Simulation summary

We ran HSE06 ΔSCF on r²SCAN+rVV10 geometries on a surface Si atom (bonded to 3 N, and to F of the adsorbate; 0.4 Å below the adsorbate-free surface's top heavy atom) beside intact adsorbed SF6 on clean β-Si$_3$N$_4$(0001) slab (coverage 0.67 × 10¹⁴ cm⁻²) (remark: its lab check passed, but had no case like this; the surface is metastable, as it has a lower form; at best metastable, as a reacted form is lower) and found that its Si 2p3/2 binding energy (referenced to the vacuum level of the adsorbate-free surface, calibrated to one measured line) is 107.67 eV and its Si 2p3/2 chemical shift referenced to the substrate's own Si 2p3/2 line is 0.86 eV.
When a surface Si atom (bonded to 2 Si and Ge, and to O of the adsorbate; 2.8 Å below the adsorbate-free surface's top heavy atom) beside adsorbed atomic O on (OH + H)/Si$_{0.5}$Ge$_{0.5}$(100) (Si–OH and Ge–H on each dimer, alternate sides of the row) (coverage 0.82 × 10¹⁴ cm⁻²) is calculated with HSE06 ΔSCF on r²SCAN+rVV10 geometries (remark: one random arrangement of the alloy; a bond of the surface opens), the Si 2p3/2 binding energy (referenced to the vacuum level of the adsorbate-free surface, calibrated to one measured line) is 104.58 eV and the Si 2p3/2 chemical shift referenced to the substrate's own Si 2p3/2 line is 0.84 eV.
We ran r²SCAN ΔSCF on r²SCAN+rVV10 geometries on a surface Si atom (bonded to 3 Si, and to Mo of the adsorbate; 1.2 Å below the adsorbate-free surface's top heavy atom) beside reacted MoO2Cl2 (split into ClMoO2 (on Si) and Cl (on Si)) on clean Si(111)-(2×2) adatom–rest-atom surface (coverage 0.65 × 10¹⁴ cm⁻²) (remark: its lab check passed, but had no case like this; the real surface's full reconstruction is left out; other products may be lower; less sure, as electrons probably drifted into a level that the hole pulls down) and found that its Si 2p3/2 binding energy (referenced to the vacuum level of the adsorbate-free surface, calibrated to one measured line) is 103.92 eV, its Si 2p3/2 chemical shift referenced to the substrate's own Si 2p3/2 line is -0.16 eV and its final-state contribution to the Si 2p3/2 core-level shift relative to the substrate peak is 0.03 eV.